{"compound": "AuAl", "space_group": "P21/m", "system": "interstitial Al, Al-Al dumbbell on Al's site, oriented about ⟨010⟩, cell with β = 92°", "method": "PBEsol + dilute-defect thermodynamics", "remark": "not checked against measurements", "Arrhenius formation energy at 300 °C at exact stoichiometry [eV]": 2.08, "effective formation energy at 300 °C with 0.2 at.% excess Al [eV]": 1.60, "effective formation energy at 300 °C with 0.2 at.% excess Au [eV]": 2.57}
{"compound": "Al5W", "space_group": "P6_322, no. 182", "system": "Al-on-W antisite (Al(W))", "method": "RPBE + dilute-defect thermodynamics", "remark": "not checked against measurements", "Arrhenius formation energy at 300 °C at exact stoichiometry [eV]": 1.29, "effective formation energy at 300 °C with 0.2 at.% excess Al [eV]": 0.00, "effective formation energy at 300 °C with 0.2 at.% excess W [eV]": 2.95}